Q: What does TPSS give for Sr2ZrTiO6 (P4/mmm) (remark: doubtful)?
A: The me* is 0.69 mₑ.

Q: What does PBE give for Al4InN6Y (Cm, monoclinic)?
A: The me* is 0.27 mₑ.

Task: estimate the mBJ result for Ge4SeSn4Te7 (Cm, monoclinic) (remark: doubtful).
Answer: me* 0.25 mₑ

Task: estimate the PBE+D3(BJ) result for W3MoSe8 (Imm2) (+0.5% biaxial strain in the (001) plane) (remark: doubtful).
Answer: me* 0.50 mₑ

Task: estimate the LDA result for a sheet of Ga4TeSeS2 (+4% biaxial strain in its plane).
Answer: me* 0.18 mₑ

Q: What does rVV10 give for AlBN2 (Pmma)?
A: The me* is 0.48 mₑ.

Q: What does PBE give for GeMg2O6Sn (R3, rhombohedral) (+2% equibiaxial strain in (11-20))?
A: The me* is 0.30 mₑ.

Task: estimate the PBEsol result for ordered Sn0.5Ge0.5O2 (I4_1md, tetragonal).
Answer: me* 0.19 mₑ

Task: estimate the GFN1-xTB (tight binding) result for C8Si7Zr (P3m1, trigonal).
Answer: me* 2.46 mₑ

Q: What does r²SCAN give for O3SiZn (Ibam, orthorhombic)?
A: The me* is 0.47 mₑ.

Task: estimate the LDA result for h-BN (-1% equibiaxial strain in (0001)).
Answer: me* 0.50 mₑ

Q: What does PBEsol give for O2SnZn (I4mm, tetragonal)?
A: The me* is 0.24 mₑ.

Task: estimate the rSCAN result for Ag4FCl3 (P4/mmm).
Answer: me* 0.31 mₑ

Q: What does LDA+SOC give for Ge2N2O (Cmc2_1, orthorhombic) (uniaxially strained by -1.5% along [001])?
A: The me* is 0.33 mₑ.

Task: estimate the PBE+D3(BJ) result for InAlN2 (Pmn21) (+1.5% biaxial strain in the (001) plane).
Answer: me* 0.17 mₑ

Task: estimate the PBE result for Ba2O6PbZr (P4/mmm, tetragonal).
Answer: me* 0.18 mₑ

Task: estimate the LDA result for Ge2Sc2Te5 (P-3m1, trigonal).
Answer: me* 0.51 mₑ

Q: What does mBJ give for PbPS3 (P21/c) (on the lattice of PbPSe3)?
A: The me* is 0.78 mₑ.

Q: What does GLLB-SC give for S2SnZn (P-6m2, hexagonal) (external pressure of 1 GPa)?
A: The me* is 0.64 mₑ.

Task: estimate the LDA result for In3GaAlN5 (R3m).
Answer: me* 0.08 mₑ

Q: What does PBE+D4 give for AlAs2Ga4InP4 (Cm, monoclinic) (-2% equibiaxial strain in (100)) (remark: doubtful)?
A: The me* is 0.28 mₑ.

Q: What does r²SCAN give for CsLuS2 (R-3m)?
A: The me* is 0.45 mₑ.

Q: What does PBEsol give for K2SeBr6 (Fm-3m) (+1% biaxial strain in the (001) plane)?
A: The me* is 0.31 mₑ.

Task: estimate the PBEsol result for a nanosheet of ordered GaSe0.75S0.25 (biaxial strain ε∥ = -1%).
Answer: me* 0.26 mₑ